First-principles data

clean TiN(100), reaction Ru(tmm)(CO)3 → Ru(tmm)(CO)2* + CO* (Ru(tmm)(CO)3 = tricarbonyl(trimethylenemethane)ruthenium) at a full inhibitor layer of pinacolborane (bound by HBpin → HBpin*; 2.2 per nm²), less one molecule per cell,, 1.78 nm² cell, gas at 10 Pa; transition-state theory on r2SCAN+rVV10 (remark: not checked against measurements; an unconfirmed saddle; its electronic state is in doubt; the inhibitors move aside, over an unknown barrier; with estimated vibrations); Arrhenius activation energy of the surface reaction starting from the adsorbed state at 250 °C 0.55 eV; lg(A/s⁻¹) for the forward reaction of the adsorbed reactant, T = 250 °C 13.1; log10 of the forward rate constant from the adsorbed state (s⁻¹) at 250 °C 7.8; log10 of the rate constant of the reverse reaction in s⁻¹ at 250 °C 2.3; base-10 logarithm of the per-site forward rate in s⁻¹ at 250 °C, assuming no reverse reaction 3.9
OH-terminated monoclinic HfO$_2$(-111) (2.3 terminal and 2.3 bridging OH nm⁻²), reaction [C6H6N]* + HfCl4 → Cl* + [C6H6N]HfCl3 at a full inhibitor layer of aniline (bound by aniline + OH* → C6H6N* + H2O; 4.6 per nm²), 1.31 nm² cell; r2SCAN+rVV10 (remark: not checked against measurements); energy change of reaction from isolated reactants to adsorbed products -0.33 eV; overall reaction energy, separated reactants to separated products 0.38 eV